| Crystal | Space group | System | Functional | Remark | Result |
|---|---|---|---|---|---|
| β-Ga2O3 (010), clean surface | - | reaction Ga(acnac)* + Hacnac(g) → Ga(acnac)2* + H* (on O) (acnac = 4-iminopent-2-en-2-olate) at a top Ga atom (originally bonded to 3 O), A = 1.37 nm² per surface cell | RPBE//r2SCAN+rVV10 | not checked against measurements; the surface is metastable, as it has a lower form | reaction energy of the ligand's uptake -0.78 eV |
| wurtzite AlN co-doped with Zn (16.7% of cation sites) and Zr (16.7% of cation sites) | - | film orientation (0001), biaxial strain +3%, one Al32Zn8Zr8N48 SQS, switching path: uniform, via layered hexagonal | HSE06 on r2SCAN+rVV10 geometries | - | calculated electronic band gap (at the transition state) 1.64 eV |
| GaInO4Zn | P2/m | antisite Zn on the Ga sublattice neighboring Li on the Zn site (Zn_Ga–Li_Zn), Ga and Zn ordered in rows, charge +1, spin 3/2, about C1 symmetry, nucleus: O with 1 Ga at 1.93 Å and 2 Zn at 2.06 to 2.08 Å, 5.87 Å from the atom with the most spin | r2SCAN on HSE06 geometries | - | ¹⁷O quadrupole coupling constant -5.96 MHz; local spin population from Voronoi analysis 0.494 electrons |
| amorphous phase of In-Ga-Zn-O with 3:1:1 cation stoichiometry | - | Zn atom (neighbours O at 1.85, 1.86, 2.06 and 2.41 Å; nearest metal In at 2.87 Å; 2.63 Å from the defect) at an O vacancy (charge +2; the missing O was bonded to 2 In and 2 Zn; nearest metals Zn at 2.2 Å, In at 2.5 Å, Zn at 2.6 Å, In at 2.7 Å and Zn at 3.6 Å) | r2SCAN ΔSCF | not checked against measurements; a learned potential made the glass; without the cell's charged background, about 0.2 eV higher per unit of positive charge | core-electron binding energy shift ΔCEBE of Zn 2p from the Zn mean in the defect-free film 0.89 eV |